In4AsP3 (space group P-43m), neutral In-on-As antisite, 32-atom cell by hybrid DFT (HSE06) -> theoretical gap between filled and empty levels 0.000 eV
2H-WSe2, V(W)^×, supercell of 24 atoms by DFT-PBE (remark: doubtful: the moment doesn't fit the electron count, so bands are partly filled on this k-mesh) -> theoretical gap between filled and empty levels 0.000 eV
Cd2Zn3O5 (space group Cm), S substituting for O (site 2 of 5), 1 in 15 by DFT-PBE -> theoretical gap between filled and empty levels 0.144 eV
In2AlAs3 (space group #119) by DFT-PBE -> theoretical gap between filled and empty levels 0.137 eV
hexagonal diamond Si (space group #194), V(Si)^×, supercell of 48 atoms by WC -> theoretical gap between filled and empty levels 0.000 eV
trigonal Te (space group #152) by LDA (VWN) -> theoretical gap between filled and empty levels 0.000 eV
CuPt-ordered InGaAs2 (space group #160), As(In)^×, supercell of 28 atoms by DFT-PBE -> theoretical gap between filled and empty levels 0.000 eV
BaCd2CSe (space group #156), O(i)^×, (0001) biaxial strain ε = -1% (indexed on the ordered crystal's axes), 30 atoms per cell by DFT-PBEsol -> theoretical gap between filled and empty levels 0.000 eV
GeSSe, I(Se) in a sheet, substituted fraction x = 1/12 by DFT (LDA) -> theoretical gap between filled and empty levels 0.000 eV
Pb2SSe (space group #6), As(Se), x_As = 25% by DFT-PBEsol -> theoretical gap between filled and empty levels 0.000 eV
In2Ga2Se3Te (space group #156), Te(Se)^× (site 3 of 3), supercell of 32 atoms by PBE+rVV10L -> theoretical gap between filled and empty levels 0.082 eV
HfPtSSe3 (space group Pm), neutral Hf vacancy, 24-atom cell by PBE+D3(BJ) (remark: doubtful: the moment doesn't fit the electron count, so bands are partly filled on this k-mesh) -> theoretical gap between filled and empty levels 0.000 eV